| Compound | Symmetry | Case | Functional | Remark | Result |
|---|---|---|---|---|---|
| α-Al2O3 | R-3c | Si on Al's site next to Zn on Al's site, charge -1, spin 1/2, about C1 symmetry | r2SCAN on HSE06 geometries | this charge is never the stable one | integrated spin density summed over all Al sites 0.04 electrons; integrated spin density summed over all O sites 0.45 electrons; integrated spin density summed over all Si sites 0.51 electrons; integrated spin density summed over all Zn sites 0.00 electrons |
| an As dangling bond (backed by two Ga and one In) with added Cl near the interface of Al2O3 on In0.5Ga0.5As(110) | - | 1.0 Å into the In0.5Ga0.5As from interface 2, the lower (110) face of In0.5Ga0.5As against Al2O3 | hybrid DFT (HSE06) | one site in one model; the passivant doesn't stay bonded at the defect; the defect moves or rebonds away from this site | net spin magnetic moment in charge state -1 1 Bohr magnetons; nearest-neighbour distance of the Cl atom (Cl–Ga), q = -1 2.209 angstrom; intrinsic atomic orbital (IAO) partial charge of Cl in charge state -1 -0.23 e; largest atomic Hirshfeld spin population, on As, charge state -1 0.48 Bohr magnetons |